## TaAl3 (space group I4/mmm), D022 structure, in biaxial tension in (110), equal strains in the plane, free along its normal
GGA-PBEsol results
in-plane Cauchy stress (σ_1 + σ_2)/2 under 12% biaxial strain: 22.9 GPa